Crystal, Symmetry, Case, Method, Remark, Principal ²⁹Si hyperfine value (smallest in size) [MHz], Principal ²⁹Si hyperfine value (middle in size) [MHz], Principal ²⁹Si hyperfine value (largest in size) [MHz]
zinc blende SiGe, -, "B substitutional on Si adjacent to a Si-site vacancy, an ordered alloy, charge 0, spin 1/2, about Cs symmetry, nucleus: Si with 4 Ge at 2.39 to 2.44 Å, 5.91 Å from the atom with the most spin, mean of 2 alike", HSE06, the isotropic part lacks core polarization, -11.6, -12.1, -24.6
beta-SiC, -, "Si-site vacancy, 3C polytype, charge +1, spin 1/2, about C2v symmetry, nucleus: Si with 4 C at 1.85 to 1.90 Å, 1.85 Å from the atom with the most spin, mean of 6 alike", HSE06, "a lower, rearranged state exists; the state is in doubt; may be spin-contaminated; the isotropic part lacks core polarization", 27.6, 28.4, 30.6
diamond cubic Si, #227, "interstitial vanadium, charge +1, spin 2, about D2d symmetry, nucleus: Si with 4 Si at 2.35 to 2.42 Å and 1 V at 2.75 Å, 2.75 Å from the atom with the most spin, mean of 2 alike", HSE06, the ground state is unsure; the isotropic part lacks core polarization, -2.59, 3.56, 3.67
α-quartz SiO2, P3221, "N on O's site next to P on Si's site, charge -1, spin 1/2, about C1 symmetry, nucleus: Si with 4 O at 1.60 to 1.62 Å, 2.99 Å from the atom with the most spin", HSE06, this charge is never the stable one; the isotropic part lacks core polarization, 8.85, 9.55, 10.8
beta-Si3N4, -, "Al substitutional on Si adjacent to a C substitutional on Si, charge 0, spin 1/2, about C1 symmetry, nucleus: Si with 4 N at 1.72 to 1.74 Å, 1.72 Å from the atom with the most spin, the higher in isotropic coupling's size of 2 such", HSE06, the isotropic part lacks core polarization, 30.1, 31.1, 32.5
Si2N2O, Cmc21, "C on N's site next to C on N's site, charge +1, spin 1/2, about C1 symmetry, nucleus: Si with 1 O at 1.61 Å, 2 N at 1.72 Å and 1 C at 1.87 Å, 1.87 Å from the atom with the most spin", HSE06, this charge is never the stable one; the isotropic part lacks core polarization, 26.3, 27.4, 31.4